{"formula": "intermetallic Pd3Be", "sg": "Cmcm", "case": "(011) single crystal, transport along [100], fully diffuse surface scattering (p = 0)", "xc": "r2SCAN + a Boltzmann size-effect model", "remark": "not checked against measurements; its bulk resistivity comes from a calculation that missed its lab check", "thin-film resistivity at 295 K and 5 nm thickness [micro-ohm cm]": 7.03, "thin-film resistivity at 295 K and 10 nm thickness [micro-ohm cm]": 5.58, "thin-film resistivity at 295 K and 20 nm thickness [micro-ohm cm]": 4.74}
{"formula": "niobium boride Nb3B4", "sg": "Immm", "case": "(101) single crystal, transport along [010], fully diffuse surface scattering (p = 0)", "xc": "r2SCAN + a Boltzmann size-effect model", "remark": "not checked against measurements; its bulk resistivity comes from a calculation that missed its lab check", "thin-film resistivity at 295 K and 5 nm thickness [micro-ohm cm]": 24.7, "thin-film resistivity at 295 K and 10 nm thickness [micro-ohm cm]": 17.6, "thin-film resistivity at 295 K and 20 nm thickness [micro-ohm cm]": 13.8}
{"formula": "intermetallic LiIr3", "sg": "Imm2", "case": "(011) single crystal, transport along [100], fully diffuse surface scattering (p = 0)", "xc": "r2SCAN + a Boltzmann size-effect model", "remark": "not checked against measurements; its bulk resistivity comes from a calculation that missed its lab check", "thin-film resistivity at 295 K and 5 nm thickness [micro-ohm cm]": 11.5, "thin-film resistivity at 295 K and 10 nm thickness [micro-ohm cm]": 10.3, "thin-film resistivity at 295 K and 20 nm thickness [micro-ohm cm]": 9.61}
{"formula": "tantalum boride Ta3B4", "sg": "Immm", "case": "(101)-oriented single crystal, current in the (101) plane at 90° to [010], completely diffuse boundary scattering at the surfaces", "xc": "r2SCAN + a Boltzmann size-effect model", "remark": "not checked against measurements; its bulk resistivity comes from a calculation that missed its lab check", "thin-film resistivity at 295 K and 5 nm thickness [micro-ohm cm]": 23.4, "thin-film resistivity at 295 K and 10 nm thickness [micro-ohm cm]": 17.3, "thin-film resistivity at 295 K and 20 nm thickness [micro-ohm cm]": 14.1}